DFT results

Task: estimate the scalar-relativistic r2SCAN result for an isolated pair of neutral Cr and Sb atoms (lowest electronic state found, classical scattering by the repulsive part of the potential, Sb striking Cr at rest, by laboratory energy) (remark: not checked against measurements).
Answer: nuclear stopping cross section at 334 eV 646 eV Å², nuclear stopping cross section at 1003 eV 1190 eV Å², nuclear stopping cross section at 3342 eV 2050 eV Å² and nuclear stopping cross section at 10025 eV 3220 eV Å²

Task: estimate the PBEsol ΔSCF on r2SCAN geometries result for N-site Sb in w-AlN (charge 0, atom: Al with 3 N at 1.87 Å and 1 Sb at 2.36 Å, 2.4 Å from the defect) (remark: such values missed their lab check, which had only other elements).
Answer: Al 2p core-level shift relative to the perfect crystal -0.53 eV

Task: estimate the LDA on r2SCAN+rVV10 geometries result for a vacuum-separated ZrO2 (110) slab containing 7 cation planes and constructed from the tetragonal structure (space group P42/nmc) (bare slab, Miller indices for a 3.6 × 3.6 × 5.2 Å cell) (remark: not checked against measurements).
Answer: parent bulk phase energy with the monoclinic (P21/c) bulk set to zero 54.7 meV per cation

Q: What does ωB97M-V//r2SCAN+rVV10 give for the ligand transfer F* + SiCl4 → Cl* + SiFCl3, which hands Cl to a top Al atom (originally bonded to 3 O and 3 F; already with 1 Cl in place of as many F) on fluorinated α-Al2O3(0001), with 15.3 F per nm² (1.37 nm² cell) (remark: not checked against measurements)?
A: The ΔE_ads before reaction (negative if bound) is -0.35 eV and the net reaction energy including product desorption, relative to the separated reactants, for the lowest-energy surface form found is 0.73 eV.

Q: What does scalar-relativistic MP2 give for the Ni–Rh pair (neutral atoms, isolated) (different orbitals for different spins, lowest state found) (remark: unlike r2SCAN's)?
A: The number of excess majority-spin electrons at a distance of 1.2 Å is 3, the number of excess majority-spin electrons at a distance of 1.5 Å is 1 and the number of excess majority-spin electrons at a distance of 1.6 Å is 1.

Task: estimate the harmonic transition-state theory on r2SCAN+rVV10//rev-vdW-DF2 result for surface decomposition of Al(CH3)* to Al* + CH3* on the mixed Al/Co termination of CoAl(110) (remark: the same calculation in rev-vdW-DF2 missed its lab check on barriers; the slab's lower magnetic state isn't used).
Answer: base-10 logarithm of the forward reaction rate constant in s⁻¹ at 200 °C -2.5, base-10 logarithm of the forward reaction rate constant in s⁻¹ at 300 °C 0.0, base-10 logarithm of the forward reaction rate constant in s⁻¹ at 400 °C 1.7 and log10 of the reverse rate coefficient in s⁻¹ per surface site at 300 °C, for unit coverages of the reacting species 5.5

Q: What does r2SCAN on r2SCAN+rVV10 geometries give for one Xe atom in amorphous phase of SiO2 (most stable location in one simulation box, center-to-nearest-atom distance in undisturbed glass: 3.63 Å, shortest contact: Xe···O 3.64 Å) (remark: not checked against measurements; a learned potential made the glass)?
A: The solution energy (relative to the free gas, negative if bound) is -0.10 eV.

Task: estimate the DFT-r2SCAN result for a 3C-SiC crystal (F-43m) with 3.0×10²¹ antimony atoms per cubic centimeter incorporated on 6.25% of its carbon sites (periodic neutral impurities, r2SCAN lattice of the undoped host, spin-orbit coupling neglected) (remark: the same calculation in HSE06 missed its lab check).
Answer: computed dopant-induced band-gap change ΔEg between host-derived band edges -0.858 eV

Q: What does HSE06 on r2SCAN geometries give for an O atom (bonded to 1 In, 1 Ga and 2 Zn; 3.12 Å from the defect) at interstitial H (charge +1; as a hydroxyl; nearest metals Zn at 2.4 Å, In at 2.6 Å, In at 2.7 Å, Ga at 2.9 Å and In at 3.4 Å) in amorphous InGaZnO4 of low density (5.53 g/cm³) (remark: such values missed their lab check; a learned potential made the glass; includes a lasting rearrangement of the glass)?
A: The nuclear quadrupole coupling constant C_Q of ¹⁷O is 4.06 MHz.

Q: What does harmonic transition-state theory on optB88-vdW//rev-vdW-DF2 give for the reaction Al(CH3CH(CH2)CH3)2(CH3)* → Al(CH3CH(CH2)CH3)(CH3)* + CH3CH(CH2)CH3* on Al-terminated Al3Ta(110) (remark: the same calculation in rev-vdW-DF2 missed its lab check on barriers; the saddle has no imaginary mode on a rigid slab; the path may not begin at the reactant's pose)?
A: The log10 of the reverse rate coefficient in s⁻¹ per surface site at 300 °C, for unit coverages of the reacting species is 9.8 and the log10 of the reaction probability per incident gas molecule at 300 °C is 0.0.

Task: estimate the DFT-r2SCAN result for an extra Al atom in amorphous Al3O3N (charge +1, mean over cells' lowest sites) (remark: a learned potential made the glass).
Answer: QTAIM charge of Al 2.07 e and M_tot 0 Bohr magnetons

Q: What does DFT-PBEsol give for w-GaN:Sc with Sc at 12.5% of cation sites (zero pressure, one Ga42Sc6N48 SQS) (remark: not checked against measurements)?
A: The thickness-mode electromechanical coupling coefficient kt² is 3.1 %.